compound, space group, case, theory, film thickness t between the outermost non-hydrogen atom centers [angstrom], shortest distance between non-H atoms [angstrom]
ordered Sn0.25Si0.25Ge0.5 (11-20), "P3m1, #156", "8.2 Å film, hydrogen-capped", LDA, 6.254, 2.389